Simulation summary

Within optB88-vdW//rev-vdW-DF2, CH₃CHCH₃ adsorbed on the (110) facet of Al₃Ti with Al as the terminating layer (remark: the same calculation in rev-vdW-DF2 missed its lab check) is found to have a formation energy referenced to gas-phase CH₄ and H₂ of 1.68 eV.

Within hybrid DFT (HSE06), F interstitial in amorphous InGaZnO₄ (site of a twofold-coordinated fluoride anion at charge -1, F–Zn and F–Ga distances of 1.96 and 2.00 Å respectively, Fermi energy at the conduction band edge, with respect to ½F₂) (remark: a learned potential made the glass; not checked against measurements; one site in one model) is found to have an energy required to form the defect in charge state -1 of -3.31 eV.

Within RPBE//rev-vdW-DF2, Rh(CH₂CCH₂)(CO)₂ adsorbed at the Si-terminated (011) face of MnP-structured RhSi, with axes b < a < c (remark: the same calculation in rev-vdW-DF2 missed its lab check) is found to have a formation energy referenced to solid Rh and gas-phase CH₄, H₂O and H₂ of 6.76 eV.

the CHC adsorbate on the Al/Sc-terminated Al₃Sc(111) facet was studied in r2SCAN+rVV10//rev-vdW-DF2 (remark: the same calculation in rev-vdW-DF2 missed its lab check), where its formation energy referenced to gas-phase CH₄ and H₂ equals 3.14 eV.